First-principles data

- chromium thiophosphate, two-dimensional (2D) nanosheet: HSE03 E_vac − E_VBM 6.4 eV